CuAgHgGeSe₃Te (space group No. 1) / r2SCAN+SOC (remark: doubtful: it includes the strain energy of another functional's geometry) / ΔE_mix vs. Cm Ag₂HgGeSe₃Te and Cm Cu₂HgGeSe₃Te -0.033 meV/atom